Formula & Case & Functional & Remark & Length of its H-Cl bond to the surface or its ligands (before the kick) [Å] & Bader charge of the kicked H (before the kick) [e] & Mean Bader charge of the Cl bonded to it (before the kick) [e] \\
\hline
reconstructed OH-terminated amorphous SiO2 after addition of HCl at 0.7 per nm² & recoil ejection of H from the surface, kick along the outward normal to the H atom and not to its ligands, which has 1 H-Cl bond to the surface or its ligands and lies 0.71 Å below the highest atom, 1.45 nm² cell at 0 K & DFT-r2SCAN & a learned potential made the glass & 1.32 & 0.45 & -0.47 \\